DFT results

A Cd substitutional on Zn (Cd$_\text{Zn}$) in HfZnAl$_{2}$ (space group P4/mmm, #123) (1 in 8) was studied in r2SCAN+SOC, where its average DOS within approximately ±0.4 eV of the Fermi level equals 0.242 states/eV per atom.
A neutral Zr interstitial in HfZr2TaSe8 (space group C2/m) (24-atom cell) was studied in r²SCAN, where its average DOS within approximately ±0.4 eV of the Fermi level equals 0.340 states/eV per atom.
Within GGA-PBEsol, a neutral Ir-on-Al antisite (8-fold site) in Ru2IrNiAl4 (space group R-3m) (32-atom cell) is found to have an average DOS within approximately ±0.4 eV of the Fermi level of 0.365 states/eV per atom.
Ti$_{4}$Pd (space group I4/mmm, #139) was studied in HSE03, where its average DOS within approximately ±0.4 eV of the Fermi level equals 1.011 states/eV per atom.
Within OFR2, La$_{5}$NiTe$_{2}$ (space group Pbam, #55) is found to have an average DOS within approximately ±0.4 eV of the Fermi level of 1.187 states/eV per atom.
Within TM, a Zn substitutional on Rh (Zn$_\text{Rh}$) in Ti$_{2}$Rh (space group I4/mmm, #139) (1 in 9) is found to have an average DOS within approximately ±0.4 eV of the Fermi level of 0.642 states/eV per atom.
Within r²SCAN, MgAgBi (space group P4/nmm, #129) is found to have an average DOS within approximately ±0.4 eV of the Fermi level of 0.178 states/eV per atom.
WRuCuNi (space group Pmmm, #47) was studied in GGA-PBEsol, where its average DOS within approximately ±0.4 eV of the Fermi level equals 0.727 states/eV per atom, its Voigt–Reuss–Hill shear modulus equals 97.15 GPa, its E$_{VRH}$ equals 260.2 GPa, its formation energy referenced to the P4/mmm phases of WRuNi$_{2}$ and WRuCu$_{2}$ equals 6.886 meV/atom, its Poisson's ratio (Voigt–Reuss–Hill average) equals 0.339 and its polycrystalline longitudinal sound velocity equals 5.473 km s⁻¹.
1T-NbS2 (space group P-3m1) was studied in rMGGAC, where its average DOS within approximately ±0.4 eV of the Fermi level equals 0.526 states/eV per atom.
Ta2S3 (space group P6322) was studied in GGA-PBEsol, where its average DOS within approximately ±0.4 eV of the Fermi level equals 0.437 states/eV per atom.
A Pt substitutional on Rh (Pt$_\text{Rh}$) in CaRh$_{4}$P$_{3}$ (space group P4/mmm, #123) (1 in 16) was studied in HSE06, where its average DOS within approximately ±0.4 eV of the Fermi level equals 0.273 states/eV per atom.
Within LDA, V$_{2}$WSi$_{5}$Ge (space group C2, #5) is found to have an average DOS within approximately ±0.4 eV of the Fermi level of 0.416 states/eV per atom.